| Crystal | Space group | Case | Method | Remark | Result |
|---|---|---|---|---|---|
| monoclinic hafnium oxide | #14 | substitutional carbon impurity at the oxygen site paired with a substitutional magnesium impurity at the hafnium site (C_O–Mg_Hf), charge -2, on the O site with 3 Hf at 2.04 to 2.14 Å, atom: Hf with 6 O at 2.13 to 2.19 Å and 1 C at 2.15 Å, 2.1 Å from the defect | r2SCAN ΔSCF | such values missed their lab check, which had only other elements; the frozen core may make Hf's shifts 10 to 20% too large | Hf 4f core-level shift relative to the perfect crystal -1.22 eV; initial-state term of ΔEB(Hf 4f) (defective minus perfect crystal) -0.88 eV; screening contribution to the Hf 4f binding-energy shift with respect to the pristine crystal -0.34 eV |
| baddeleyite (zirconia) | - | substitutional fluorine impurity at the oxygen site paired with a substitutional gallium impurity at the zirconium site (F_O–Ga_Zr), charge +1, spin 1/2, on the O site with 3 Zr at a mean 2.09 Å, about C1 symmetry, nucleus: Zr with 7 O at 2.04 to 2.33 Å, 2.33 Å from the atom with the most spin | HSE06 | a lower, rearranged state exists; the isotropic part lacks core polarization | axial hyperfine parameter b of ⁹¹Zr (defined by A∥ = a + 2b) 0.39 MHz |
| clean Al(111) single-crystal surface | - | ordered monolayer of the alkyne C20H38 (R-C≡CH → RCC* + ½ H2, R = octadecyl), 4.84 molecules per nm², 1 per cell | optB88-vdW on rev-vdW-DF2 geometries | this kind of calculation missed its lab check; such changes were mostly too negative; noisy by about 0.05 eV; a thicker slab binds a little more weakly | work function change upon coating -1.39 eV |
| amorphous In-Zn oxide (In:Zn = 1:5) | - | Zn atom (bonded to 3 O; to 4 O without the defect; 3.51 Å from the defect) at an O vacancy holding one H (charge -1; as H on metal; the missing O was bonded to 1 In and 3 Zn; nearest metals Zn at 1.9 Å, Zn at 2.0 Å, Zn at 2.1 Å, In at 2.6 Å and Zn at 3.1 Å) | r2SCAN | such values missed their lab check; a learned potential made the glass; metals trap two of the electrons, and in HSE06 such forms are almost never as stable as charge +1 | nuclear quadrupole coupling constant C_Q of ⁶⁷Zn 13.4 MHz; quadrupole asymmetry parameter η 0.81 |